## FeNi5Zn4 in P4/mmm
r2SCAN results
magnetisation: 0.41 T
spin polarisation at Fermi level: -15 %

## monoclinic C$_4$H$_4$O$_4$ in P2$_1$/c, #14
r²SCAN+rVV10 results
mean Bader basin volume (C): 7.9 Å³
mean Bader basin volume (H): 3.3 Å³
mean Bader basin volume (O): 15.9 Å³